Calculated properties

Co in Fm-3m, N-O pair (interstitial N and interstitial O), 108-site supercell, 3.65 Å apart, sharing 1 host neighbour, N beside 6 Co, O beside 6 Co / r²SCAN / change in total relaxation volume on association of the two defects -0.3 Å³ / greatest distance moved by a host atom 0.23 Å / Bader charge on N -1.21 e / d_min(N-Co) 1.80 Å / Bader charge on O -1.16 e / d_min(O-Co) 1.85 Å
ZnGaInO₄ in P2/m, point defect V_O, Ga and Zn ordered in rows, charge +1, spin 1/2, on the O site with 3 In and 1 Zn at a mean 2.12 Å, about Cs symmetry, nucleus: In with 5 O at 2.12 to 2.20 Å, with the most spin / HSE (remark: this charge is never the stable one; the isotropic part lacks core polarization) / ¹¹⁵In HFC tensor principal value closest to zero 1013 MHz / ¹¹⁵In A-tensor principal component (middle in magnitude) 1014 MHz / largest-magnitude principal value of the ¹¹⁵In hyperfine tensor 1106 MHz
a-Ga-Zn-O (cation ratio Ga:Zn = 5:1), Zn atom (neighbours O at 1.88, 1.95, 2.00 and 2.07 Å; nearest metal Ga at 2.98 Å; 2.33 Å from the defect) at interstitial H (charge +1; as a hydroxyl; nearest metals Ga at 2.3 Å, Zn at 2.3 Å, Ga at 2.6 Å, Ga at 2.7 Å and Ga at 2.8 Å) / r²SCAN ΔSCF (remark: not checked against measurements; a learned potential made the glass; includes a lasting rearrangement of the glass; without the cell's charged background, about 0.2 eV higher per unit of positive charge) / Zn 2p binding energy relative to the average for zinc in the defect-free film -0.02 eV
zinc-blende GaP in F4̄3m, point defect As_Ga, charge -1, spin 1/2, about C3v symmetry, nucleus: P with 3 Ga at 2.33 to 2.35 Å and 1 As at 2.42 Å, 2.42 Å from the atom with the most spin, mean of 3 alike / HSE / site spin magnetisation (Voronoi-cell integration) 0.129 electrons / s-projected spin magnetization within the atom's PAW sphere 0.006 electrons / PAW-sphere p spin population of the atom 0.063 electrons / d-orbital spin population in the atom's PAW sphere 0.002 electrons
aqueous-phase rupture of the Si–O linkage by H₃PO₄ in aluminum silicate modeled as the cluster SiF₃-OAl(OH)₂(H₂O), 3 further explicit waters, etchant at 1 mol/L, associative path / r²SCAN-D4/SMD//B3LYP-D4 (remark: this method missed its lab check; includes the metal's uptake of water; the metal may hold too few waters; forms with a further bridge, which can be much lower, were left out) / complexation free energy at 25 °C (reactant complex minus separated reactants) -34.8 kJ mol⁻¹ / G_rel of the Si–O bond-forming, H-transfer transition state TS1 (25 °C, zero at separated reactants) -7.4 kJ mol⁻¹ / ΔG of the first intermediate (adduct) vs. separated reactants at 25 °C -38.6 kJ mol⁻¹ / ΔG(separated reactants → TS2) at 25 °C with 2 H transfers in TS2 -7.4 kJ mol⁻¹ / G(INT2, adduct) − G(separated reactants) at 25 °C -16.0 kJ mol⁻¹ / Gibbs free energy of TS3 (Si-O bond formation) relative to the separated reactants at 25 °C -8.3 kJ mol⁻¹
RuO2 in P42/mnm, Ar migration by the interstitial mechanism, in the fastest direction, along [001] / PBEsol + harmonic transition-state theory on rescaled r²SCAN geometries and vibrations (remark: not checked against measurements; run without spin, though r2SCAN would give the crystal moments; the small cell strains the interstitial, raising its energy; most of the impurity would be trapped at vacancies, so a measured diffusivity would be lower; reaching this path from the most stable site may cost more) / log₁₀ D (D in m²/s) at 100 °C -15.4 / log₁₀ D (D in m²/s) at 400 °C -12.0 / log₁₀ D (D in m²/s) at 800 °C -10.4 / Arrhenius activation energy Ea of diffusion at 400 °C 0.57 eV / log₁₀ of the diffusivity prefactor in m²/s at 400 °C -7.7
interstitial H near the HfO₂–GaAs(001) interface (Ga-terminated GaAs), 0.1 Å into the amorphous HfO2 from interface 2, the lower cation-terminated (001) face of GaAs against HfO2, bonded to 1 O at charge +1, bonded to 1 Ga + 1 Hf at charge -1 / HSE (remark: one site in one model; shallow levels aren't counted) / most stable defect charge state with the Fermi energy at the valence-band maximum of GaAs 1 e / favored charge state under n-type-limit conditions, EF = EC of GaAs -1 e
amorphous Ga-Zn oxide (Ga:Zn = 1:2), Ga atom (bonded to 4 O; 3.14 Å from the defect) at interstitial H (charge -1; as H on metal; nearest metals Ga at 1.6 Å, Zn at 1.7 Å, Zn at 2.8 Å, Ga at 3.1 Å and Zn at 3.4 Å) / LAK on r²SCAN geometries (remark: such values missed their lab check; a learned potential made the glass; usually not the lowest form at this charge; includes a lasting rearrangement of the glass) / gallium-71 quadrupolar coupling C_Q 19.5 MHz
initially clean InP(110) after adsorption of 2.7 Cl atoms per nm², 1.47 nm² cell / RPBE//r²SCAN+rVV10 (remark: a rebuilt layer, which a real surface needn't reach; r2SCAN+rVV10 missed its lab check on level shifts) / vacuum-level shift ΔE_vac from the unmodified surface, with the slab-interior potential as reference 1.00 eV
2H-AlN, C_N-Ti_Al complex, charge -1, spin 1/2, about Cs symmetry, nucleus: Al with 4 N at 1.87 to 1.90 Å, 3.03 Å from the atom with the most spin, mean of 2 alike / HSE / ²⁷Al quadrupolar coupling constant 1.38 MHz / ηQ 0.15 / site spin magnetisation (Voronoi-cell integration) 0.004 electrons / s-projected spin magnetization within the atom's PAW sphere 0.002 electrons / PAW-sphere p spin population of the atom 0.001 electrons / d-orbital spin population in the atom's PAW sphere 0.001 electrons
breaking of the Zr-O bond in a cluster model of ZrO₂, Zr(OH)₃-OZr(OH)₃, on reaction with F⁻ in the aqueous phase, 4 further explicit waters, etchant at 1 mol/L, a path on which the metal first binds the new group / ωB97M-V/SMD//B3LYP-D4 (remark: this method missed its lab check; the metal has fewer neighbors than in many solids, so may react far more easily than its film; the metal may hold too few waters; ωB97M-V's barriers on metals are below measured ones; forms with a further bridge, which can be much lower, were left out) / largest free energy barrier at 25 °C measured from the reactants or any preceding minimum 52.1 kJ mol⁻¹ / lg(k/s⁻¹) per bond from Eyring theory at 25 °C and c(etchant) = 1 mol/L 3.7
amorphous In-Ga-Zn-O (In:Ga:Zn = 4:2:3), Ga atom (bonded to 5 O; 3.96 Å from the defect) at an O vacancy with one H 2.8 Å away (charge -1; as H on metal; the missing O was bonded to 3 In; the metals nearest to the vacant site are In at 1.9 Å, In at 2.0 Å, In at 2.5 Å, In at 3.1 Å and In at 3.2 Å) / r²SCAN (remark: such values missed their lab check; a learned potential made the glass; metals trap two of the electrons, and in HSE06 such forms are almost never as stable as charge +1) / gallium-71 quadrupolar coupling C_Q -20.5 MHz / asymmetry parameter η of the electric field gradient tensor 0.81
HF-mediated Zr–O bond scission in the ZrO₂ model cluster Zr(OH)₃-OZr(OH)₃ in water, 1 further explicit water, etchant at 1 mol/L, a path on which the metal first binds the new group / r²SCAN-D4/SMD//B3LYP-D4 (remark: this method missed its lab check; rough, as its top isn't a saddle; the metal has fewer neighbors than in many solids, so may react far more easily than its film; the metal may hold too few waters; ωB97M-V's barriers on metals are below measured ones; forms with a further bridge, which can be much lower, were left out) / largest free energy barrier at 25 °C measured from the reactants or any preceding minimum 55.2 kJ mol⁻¹ / lg(k/s⁻¹) per bond from Eyring theory at 25 °C and c(etchant) = 1 mol/L 3.1
HfO₂ in Pca2₁, point defect Ta_Hf, charge -1, spin 1, about C1 symmetry / HSE (remark: the electron may be partly the host's own) / total hafnium spin population 0.16 electrons / total oxygen spin population 0.50 electrons / total tantalum spin population 1.34 electrons
V2AlC in P63/mmc, Sb migration by the vacancy mechanism, on Al's site, paired with a vacancy of Al / r²SCAN (remark: not checked against measurements; activation energies built on it missed their lab check) / in-plane migration barrier, (001) plane 0.91 eV / peak energy of the highest impurity–vacancy exchange step, measured from the most strongly bound impurity–vacancy pair 0.58 eV
AlInP₂ in P4̄m2, point defect Feᵢ / r²SCAN with HSE06 band edges (remark: a lower state may be missing; a charge may not be stable) / maximum stable charge state 3 e
amorphous In-Ga-Zn-O (In:Ga:Zn = 3:1:1), O atom (bonded to 3 In and 1 Ga; 3.99 Å from the defect) at interstitial H (charge -1; as H on metal; nearest metals In at 1.7 Å, Ga at 2.4 Å, Ga at 2.9 Å, In at 2.9 Å and In at 3.2 Å) / r²SCAN (remark: not checked against measurements; a learned potential made the glass; usually not the lowest form at this charge; without the cell's charged background, about 0.2 eV higher per unit of positive charge; with the core hole its sign may differ) / initial-state ΔBE(O 1s) vs. the O mean in the defect-free film 0.20 eV / O 1s binding energy shift in the initial-state approximation, relative to the same atom without the defect -0.04 eV
a-In-Ga-O (cation ratio In:Ga = 1:2), O atom (bonded to 2 In and 1 Ga; 3.03 Å from the defect) at an O vacancy (charge 0; the missing O was bonded to 2 In and 1 Ga; nearest metals In at 1.6 Å, Ga at 1.8 Å, In at 2.7 Å, Ga at 3.0 Å and Ga at 3.3 Å) / LAK on r²SCAN geometries (remark: such values missed their lab check; a learned potential made the glass) / electric quadrupole coupling constant C_Q of the O-17 nucleus 5.25 MHz
amorphous In-Ga-Zn oxide (In:Ga:Zn = 1:4:1), O atom (bonded to 1 In and 2 Ga at 1.86 to 2.19 Å), defect-free, quenched sample 3 / LAK on r²SCAN geometries (remark: such values missed their lab check; a learned potential made the glass) / electric quadrupole coupling constant C_Q of the O-17 nucleus 3.49 MHz
interstitial O in a heterostructure of monoclinic HfO₂(010) between TiN(001) electrodes carrying 3.7 extra O per square nanometre, 6.9 Å from the electrode's outer plane at interface 1, in the monoclinic HfO2, 9.4×10¹³ per cm² / r²SCAN (remark: one site in one model; the defect moves or rebonds away from this site) / charge state q(EF = EF,electrode) -2 e / number of electrons transferred from the defect to the electrode (Bader) -0.81 / net Bader charge of the O atom -1.31 e / length of the shortest bond formed by the O atom, with Hf 2.010 Å
diamond cubic Si in Fd3̄m, Al_Si-B_Si complex, net spin 1 μB at charge -1 and 0 μB at charge -2 / HSE (remark: the pair isn't bound at some charges; from an extrapolated curve; such barriers missed their lab check, and real ones can be far lower) / Marcus barrier for electron capture in charge state -1 0.55 eV / classical barrier to hole trapping by the defect in charge state -2, from configuration-coordinate curves 0.36 eV / nonradiative hole capture barrier in the Marcus approximation, charge state -2 before capture 0.18 eV
zinc-blende GaAs in F-43m, S on As's site next to Zn on Ga's site, charge 0, atom: S with 3 Ga at 2.44 Å and 1 Zn at 2.50 Å, part of the defect / HSE06 ΔSCF on r²SCAN geometries (remark: such values missed their lab check, which had only other elements; one k-point can split like atoms by about 0.3 eV) / S 2p core-level binding energy shift relative to substitutional S on the As site in charge state +1 -0.39 eV
SiH₃SiH₂* → SiH₃* + SiH₂* on Si-terminated Mo₅Si₃(110) / r²SCAN+rVV10//rev-vdW-DF2 (remark: the same calculation in rev-vdW-DF2 missed its lab check) / barrier height from the adsorbed reactant to the transition state 0.38 eV
CoSi₂ growth by thermal atomic layer deposition on (110)-oriented, Co/Si-terminated CoSi₂ with alternating exposures to Co(N,N'-dimethylacetamidinato)2 (first) and SiH₄ (second), doses: 10 Pa for 2 s then 100 Pa for 10 s, with 5 s purges, Me-amd: N,N'-dimethylacetamidinate / a mean-field microkinetic model on optB88-vdW//rev-vdW-DF2 (worse than guessing on published processes) (remark: this model missed its lab check; the model has no sink for the precursor's carbon, so any that stays limits growth; no growth of CoSi2, with solid SiC favoured; that may be false, as this functional puts deposition too far uphill) / net areal density of Co atoms added per cycle at 400 °C 0.00 atoms/nm² / net areal density of Si atoms added per cycle at 400 °C 0.00 atoms/nm²
S diffusion along the (10-13)[1-210] symmetric tilt grain boundary in hcp Ru / GGA-PBEsol (remark: the same calculation in r2SCAN missed its lab check) / relative energy of substitutional S, referenced to the most stable S state there 0.00 eV / relative energy of the substitutional S–vacancy pair on Ru sites, referenced to the most stable S state there 1.10 eV / energy difference between the S interstitial or interstitialcy and the most stable state of S there 0.07 eV
Ag in Fm3̄m, freestanding (111) thin film (t = 0.71 nm), 3 atomic layers, with 6.9 N atoms/nm² adsorbed in an ordered layer on the top face / r²SCAN (remark: magnetic here, unlike the bulk, perhaps spuriously; the adsorbed layer is unstable against desorbing as molecules) / vertical distance of nitrogen above the slab's uppermost atom 1.06 Å / shortest N–Ag adsorbate–substrate distance 2.03 Å
reaction AlH(Me-amd)* → AlH* + Me-amd* on Al-terminated NiAl(100), Me-amd: N,N'-dimethylacetamidinate / harmonic transition-state theory on r²SCAN+rVV10//rev-vdW-DF2 (remark: the same calculation in rev-vdW-DF2 missed its lab check on barriers) / log10(k1/s⁻¹), forward step, T = 200 °C 6.0 / log10(k1/s⁻¹), forward step, T = 300 °C 7.4 / log10(k1/s⁻¹), forward step, T = 400 °C 8.4 / log10 kb (s⁻¹ per site, unit coverages) at 300 °C 5.0
C in Fd3̄m, point defect Alᵢ, charge +2, 1 unpaired electron / HSE06 (partly with r²SCAN force constants) + T-matrix (remark: not checked against measurements; leaves out scattering by the defect's spin or reorientation; from a small supercell, whose images affect the defect strongly) / lowest frequency of resonant phonon scattering, identified from phase shifts, sharp or broad 10 THz
a-ZrO₂ on a-SiO₂, Zr atom (bonded to 5 O at 1.94 to 2.24 Å and 1 Si at 2.88 Å; 2.0 Å from the defect's centre; 1.3 Å into the amorphous ZrO2 from the interface) at an O vacancy (charge 0; 0.3 Å into the amorphous ZrO2 from the interface) in a stack / HSE06 ΔSCF (remark: atoms' shifts narrowly missed their lab check; one small model of the interface) / Zr 3d CLS vs. mean BE inside defect-free a-ZrO₂ -0.51 eV
a-Ga-Zn-O (cation ratio Ga:Zn = 1:1), O atom (bonded to 2 Ga and 1 Zn; 2.90 Å from the defect) at an O vacancy (charge +2; the missing O was bonded to 2 Ga and 1 Zn; nearest metals Zn at 2.5 Å, Ga at 2.9 Å, Ga at 2.9 Å, Zn at 2.9 Å and Ga at 3.1 Å) / r²SCAN (remark: such values missed their lab check; a learned potential made the glass; includes a lasting rearrangement of the glass) / electric quadrupole coupling constant C_Q of the O-17 nucleus 4.66 MHz / asymmetry parameter η of the electric field gradient tensor 0.58
a-In-Zn-O (cation ratio In:Zn = 1:5), O atom (bonded to 2 In and 2 Zn; 3.80 Å from the defect) at interstitial H (charge -1; as a hydroxyl; nearest metals Zn at 2.4 Å, Zn at 2.4 Å, Zn at 2.7 Å, Zn at 2.7 Å and Zn at 3.0 Å) / r²SCAN (remark: such values missed their lab check; a learned potential made the glass; it may ionize in a larger cell; metals trap two of the electrons, and in HSE06 such forms are almost never as stable as charge +1; includes a lasting rearrangement of the glass) / electric quadrupole coupling constant C_Q of the O-17 nucleus -2.43 MHz / asymmetry parameter η of the electric field gradient tensor 0.31
one Nb atom adsorbed on bare NiSi(010) (Pnma, b < a and b < c) / transition-state theory on RPBE with r²SCAN+rVV10's prefactor (remark: the same calculation in r2SCAN+rVV10 missed its lab check on barriers; the thin slab distorts; the surface is metastable, as it has a lower form) / single-path hopping rate in the most favorable direction at 25 °C 8.1e-21 s⁻¹ / single-path hopping rate in the most favorable direction at 100 °C 3.4e-14 s⁻¹ / single-path hopping rate in the most favorable direction at 250 °C 1.2e-06 s⁻¹ / single-path hopping rate in the most favorable direction at 400 °C 0.018 s⁻¹